Compound; Symmetry; Case; Theory; Remark; Result
MoCl₅* + Al* → MoCl₄* + AlCl* on Mo(321) (5.4 Al/nm² precoverage); -; periodic surface cell of 1.11 square nanometres; rev-vdW-DF2; "this method missed its lab check on clean surfaces' barriers; the clean surface was searched harder than the layer"; ETS(covered) − ETS(clean), both relative to the gas phase 2.11 eV
the reaction (CH3)2NNH2* → CH3N(CH2)NH2* + H* on Ru(0001) precovered with 9.8 CO per nm²; -; 1.02 nm² cell; harmonic transition-state theory on optB88-vdW//rev-vdW-DF2; "the same calculation in rev-vdW-DF2 missed its lab check on clean surfaces' barriers; the layer rearranges into a higher form than its reference, and a lower one may exist; any barrier to entering the layer is left out; may be too fast, as any rise to the separated fragments isn't counted"; log10(reaction probability per collision from the gas) at 300 °C, site blocking by the layer ignored -0.5
amorphous SiO₂ surface carrying 4.1 × 10¹⁴ OH/cm²; -; "band of the bend of CH bonded to two C and Hf (the 2nd highest in wavenumber of 6 such; one mode per cell) at the reacting site after the step O-H* + (O)2Hf(C5H5)(NMe2)* → (O)3Hf(C5H5)* + HNMe2 (earlier: HfCp(NMe2)3 binds at O-H and loses NMe2 as HNMe2, then the grafted group loses NMe2 as HNMe2 to another O-H), slab model with a cell area of 1.5 nm²"; DFT-PBEsol; "such values missed their lab check in r2SCAN+rVV10; one small patch, and a learned potential made the glass; the product may have lower forms"; harmonic normal-mode frequency 1227 cm⁻¹
Zr(CH3O)(MeCp)2 adsorbed on Al-terminated D023-ZrAl3(110); -; -; rev-vdW-DF2; some starts fell apart, so it may be short-lived; "net Bader charge of the adsorbate -0.22 e; ΔΦ (after minus before adsorption) at one adsorbate per 2.45 nm² -0.64 eV; highest-frequency harmonic mode of the adsorbate 3149 cm⁻¹"
gas-phase dissociative electron capture by TaCl₄[MeC(NMe)2] yielding [MeC(NMe)2]⁻ and neutral TaCl₄; -; Me-amd: N,N'-dimethylacetamidinato; B2GP-PLYP-D3(BJ)//ωB97X-D3(BJ); not checked against measurements; thermodynamic threshold energy at 0 K 2.66 eV
amorphous GeS₂ network; -; one Ne atom, bottleneck of one cell, d(center–nearest atom) = 2.5 Å in the unperturbed host, guest–host d_min = 2.80 Å for Ne···S; transition-state theory on r2SCAN+rVV10; "not checked against measurements; a learned potential made the glass; the top is approximate, as no saddle converged; uncertain by an order of magnitude or more; a real film may be far more permeable"; "log10 of that cell's dilute-gas permeability in mol/(m s Pa) at 25 °C -19.3; log10 of that cell's dilute-gas permeability in mol/(m s Pa) at 200 °C -17.2; log10 of that cell's dilute-gas permeability in mol/(m s Pa) at 400 °C -16.2"
corundum (aluminium oxide); -; defect pair of Ga incorporated on the Al sublattice and Hf incorporated on the Al sublattice, energetically preferred configuration in each charge state; DFT-r2SCAN; not checked against measurements; "algebraically smallest eigenvalue of Pij, the elastic dipole tensor, in the +1 charge state with EF at the valence-band edge (positive if the crystal expands) 19.8 eV; median eigenvalue of Pij for q = +1 and EF = Ev (positive = lattice expansion) 19.8 eV; maximum eigenvalue of the elastic dipole tensor Pij for q = +1 and EF = E_VBM (positive = expansive) 23.3 eV"
initially bare Ir(100), after adsorbing 0.9 F per nm²; -; 1.18 nm² cell; rev-vdW-DF2//r2SCAN+rVV10; r2SCAN+rVV10 missed its lab check on level shifts; "vacuum level relative to the Fermi level 5.89 eV; work function change relative to the unmodified surface 0.09 eV"
clean β-Si₃N₄(0001) surface; -; "C atom (bonded to 2 H, N and C; C-N 1.49 Å, C-C 1.52 Å) of intact adsorbed SiH2(NEt2)2, adsorbate coverage of 0.67 per nm²"; r2SCAN on r2SCAN+rVV10 geometries; "the surface is metastable, as it has a lower form; partly dissociated, with a bond stretched by over 18%; at best metastable, as a reacted form is lower"; "ground-state Bader charge of C 0.26 e; q_Bader(C) with the core hole (hole charge included) -0.76 e; increase in the adsorbate's Bader electron population with the core hole (an overestimate of the charge transfer) 0.17"
the reaction Ti(CH3)Cl3* → TiCl3* + CH3* on Al-terminated Al3Ti(110) precovered with 17.9 Ti per nm²; -; 1.4 nm² cell; r2SCAN+rVV10//rev-vdW-DF2; "the same calculation in rev-vdW-DF2 missed its lab check on clean surfaces' barriers; the saddle has no imaginary mode on a rigid slab; the surface itself rearranges; may include the slab's own magnetism"; saddle-point energy with respect to the gaseous reactant -6.49 eV
amorphous In-Ga oxide (In:Ga = 2:1); -; "O atom (neighbours In at 2.08 Å (which has 5 O), In at 2.09 Å (5 O), In at 2.24 Å (6 O); 2.63 Å from the defect) at an O vacancy (charge +2; the missing O was bonded to 2 In and 1 Ga; nearest metals Ga at 2.1 Å, In at 2.3 Å, In at 2.4 Å, In at 3.4 Å and In at 3.6 Å)"; LAK ΔSCF on r2SCAN geometries; "not checked against measurements; a learned potential made the glass; without the cell's charged background, about 0.2 eV higher per unit of positive charge"; oxygen 1s core-level binding energy minus its mean value in the film without defects -0.15 eV
gas-phase formation of RuH₂F₃ and BH₂F from RuHF₄ and BH₃ via ligand exchange; -; -; ωB97M-V//ωB97X-D3(BJ) (ωB97X-V for some structures); "not checked against measurements; a lower saddle may exist"; transition-state enthalpy at 298 K relative to the separated reactants, quartet path, step 2 of 2 -42.7 kJ mol⁻¹
intermediate of the gas-phase protolysis Ru(CH2CHCH2)2(cod) + HCl → Ru(CH2CHCH2)(cod)Cl + CH3CHCH2; -; "singlet, whose only reacting bonds are the old Ru-C and the new H-C; cod: 1,5-cyclooctadiene"; ωB97M-V//ωB97X-D3(BJ); not checked against measurements; enthalpy relative to the separated reactants at 298 K 59.3 kJ mol⁻¹
Br-Si(100)(2×1) with one Si-Br bond on each dimer atom; -; one impact of a neutral 35 eV Ar atom, at normal incidence, aiming point 0.1 Å from the highest-lying atom (Br), impact line 0.10 Å from Br 2.1 Å higher than the top and 0.70 Å from Si at the top, slab temperature 0 K, at the maximum of the force on the projectile; DFT-r2SCAN; "not checked against measurements; one trajectory, not a mean"; potential energy with respect to the substrate at rest and the projectile at infinite separation 24.53 eV
ordered Hf₀.₅Zr₀.₅O₂; Pc; defect pair of Al incorporated on the Zr sublattice and Si incorporated on the Hf sublattice, polar orthorhombic phase, Hf and Zr in alternate (001) planes, charge 0, spin 1/2, about C1 symmetry, nucleus: O with 1 Si at 1.86 Å, 1 Hf at 2.10 Å and 1 Zr at 2.25 Å, 2.23 Å from the atom with the most spin; DFT-HSE06; a lower, rearranged state exists; "¹⁷O isotropic hyperfine coupling constant -49.5 MHz; ¹⁷O anisotropic hfi parameter (A∥ − a)/2 -39.6 MHz; eQV_zz/h at the ¹⁷O nucleus -3.06 MHz; ηQ 0.54; integrated spin magnetization in the atom's Voronoi volume 0.233 electrons; s-orbital spin population in the atom's PAW sphere 0.008 electrons"
a-InZnO (In:Zn = 1:5); -; "O atom (bonded to 1 In and 3 Zn; 2.56 Å from the defect) at interstitial H (charge -1; as H on metal; nearest metals Zn at 1.6 Å, In at 1.9 Å, Zn at 2.2 Å, Zn at 3.1 Å and In at 3.2 Å)"; DFT-r2SCAN; "such values missed their lab check; a learned potential made the glass; usually not the lowest form at this charge; includes a lasting rearrangement of the glass"; "oxygen-17 quadrupolar coupling C_Q 1.75 MHz; asymmetry parameter η of the electric field gradient tensor 0.47"
gaseous SiFCl; -; name: chlorofluorosilylene; G0W0@ωB97X-D3(BJ)//ωB97X-D3(BJ); not checked against measurements; "negative of the energy of occupied level 7 relative to vacuum, counted from the highest, degenerate levels grouped 25.6 eV; negative of the energy of occupied level 8 relative to vacuum, counted from the highest, degenerate levels grouped 37.5 eV"
wurtzite ZnS with Cd on 25% of the cation sites; -; stress-free, one quasi-random Zn36Cd12S48 cell, lowest unconstrained path found for polarization reversal in 48 formula units; DFT-PBEsol; not checked against measurements; ferroelectric switching barrier 74.6 meV per formula unit
monoclinic zirconium oxide; -; defect pair of Ge incorporated on the Zr sublattice and the O self-interstitial, charge +1, spin 1/2, about C1 symmetry, nucleus: Zr with 8 O at 2.05 to 2.84 Å, 2.84 Å from the atom with the most spin; DFT-HSE06; -; "quadrupolar coupling constant of ⁹¹Zr -61.3 MHz; ηQ 0.31; integrated spin magnetization in the atom's Voronoi volume -0.005 electrons; s-orbital spin population in the atom's PAW sphere -0.001 electrons; integrated d spin density inside the atomic PAW sphere -0.003 electrons"
2H-aluminium nitride; -; defect pair of Hf incorporated on the Al sublattice and O incorporated on the N sublattice, charge +1, spin 1/2, about C1 symmetry, nucleus: Hf with 3 N at 1.99 to 2.10 Å and 1 O at 2.13 Å, part of the defect and with the most spin; DFT-HSE06; -; "integrated spin magnetization in the atom's Voronoi volume 0.347 electrons; s-orbital spin population in the atom's PAW sphere 0.006 electrons; p-projected spin magnetization within the atom's PAW sphere 0.015 electrons; integrated d spin density inside the atomic PAW sphere 0.203 electrons"
hydroxylated β-Ga₂O₃(010) at a terminal OH coverage of 5.8 nm⁻² and a bridging OH coverage of 5.8 nm⁻²; -; "Zr atom (in C9H17N2Zr; bonded to 2 N and 5 C, and to 3 O of the surface) of the adsorbed product of the step O-H* + ZrCp(NMe2)3 → O-Zr(C5H5)(NMe2)2* + HNMe2, adsorbate coverage of 0.73 per nm²"; PBEsol ΔSCF on r2SCAN+rVV10 geometries; "not checked against measurements; the product may have lower forms; less sure for a transition metal in a compound"; Zr 3d5/2 core-level shift (CLS) vs. gas-phase CpZr(NMe2)3 Zr bonded to 3 N and 5 C 0.64 eV
W(110)-(2×1)-O (0.5 ML, threefold hollow sites) after adsorption of 14.2 F atoms/nm²; -; reaction HF(g) → F(surface) + 1/2 H2(g), in-plane supercell area: 1.13 nm2; RPBE//r2SCAN+rVV10; "r2SCAN+rVV10 missed its lab check; a rebuilt layer, which a real surface needn't reach"; mean ΔE_rxn from zero up to this coverage -0.46 eV
a single Mg adatom at a B step (with a triangular microfacet) of Au(111); -; -; transition-state theory on PBEsol with r2SCAN+rVV10's prefactor; "the same calculation in r2SCAN+rVV10 missed its lab check on barriers; only a scale, as the barrier is under 3 kT"; "k_terrace per path for hopping (T = 100 °C) 1.2e+11 s⁻¹; k_terrace per path for hopping (T = 250 °C) 2.7e+11 s⁻¹; k_terrace per path for hopping (T = 400 °C) 4.3e+11 s⁻¹"
tantalum disilicide; P6₂22; one extra Mg atom, occupying a Si site after displacing its Si atom; DFT-r2SCAN; -; "local magnetic moment on Mg 0 Bohr magnetons; Ω_rel 22.9 Å3; shortest Mg-Si interatomic distance 2.31 Å; shortest Mg-Ta interatomic distance 2.55 Å"